Computed values

CsCl-type AlPd, Ge substituting for Pd (GePd), 1/16 substitution / HSE06 (remark: doubtful) / substitution energy 2.66 eV